ordered BiSeI₀.₅Br₀.₅ (#31) was studied in rev-vdW-DF2, where its energy of formation equals -0.6 eV per atom.

ordered Sn₀.₄Ge₀.₆Se₀.₂Te₀.₈ (#8) was studied in PET-OMAD-S (machine-learned potential), where its volume equals 28 Å³ per atom.

Within PBE+D3, neutral antisite Al on the Ga sublattice (Al_Ga) (next to 3 As and 1 Sb) in ordered Ga₀.₄Al₀.₆As₀.₆Sb₀.₄ (#1) (30-atom simulation cell) is found to have a calculated widest gap near the Fermi level of 0.487 eV and a calculated gap between filled and empty levels of 0.487 eV.

Within HSE06 hybrid DFT, a Sb substitutional on Se (Sb_Se) in a sheet of ordered InSe₀.₅S₀.₅ (doped with 11.1% antimony) (remark: doubtful: the step to a band edge, which was taken from another method's bands, may not hold here) is found to have an electron affinity of 5.6 eV.

Within HSE06 hybrid DFT, ScInGeSiO₇ (#1) is found to have a calculated band gap of 5.2 eV.

a (112̄0)-oriented gadolinium oxyselenide surface (#164) (5.8 Å thick film) was studied in DFT (PBEsol), where its surface energy equals 1.1 J/m².

The (111) surface of Au (Fm-3m) (14.1 Å film) was studied in PBEsol+D3(BJ) (remark: doubtful: it includes the strain energy of another functional's geometry), where its surface energy equals 1.8 J/m². Measurements on Au (Fm-3m) find a mean surface energy of 1.39 J/m² (polycrystal).

Ti₂BiAlO₆ (#146) was studied in DFT (PBE) (remark: doubtful: it includes the strain energy of another functional's geometry), where its energy of formation equals -2.5 eV per atom.

Within PET-OMat-S (machine-learned potential), the (010) surface of GaAlSb2 (Cm) (11.2 Å film) is found to have a surface energy of 0.3 J/m².

Within optB86b-vdW, ordered PdSe₀.₂₅S₁.₇₅ (#146) (remark: doubtful: it includes the strain energy of another functional's geometry) is found to have an energy of mixing from PdSe2 and PdS2 in the Pa-3 structure of 9.101 meV/atom.

Within DFT (PBEsol), NaTl (Fd-3m) is found to have a density of states within about 0.2 eV of the Fermi level of 0.316 states/eV per atom and a mean Fermi velocity of 7.095 10⁵ m/s.

Within MACE-MPA-0 (machine-learned potential), a Co substitutional on Ni (Co_Ni) (4-fold site) in LaNi₂As₂ (#67) (substituted fraction x = 1/12) is found to have a substitution energy of 0.4 eV.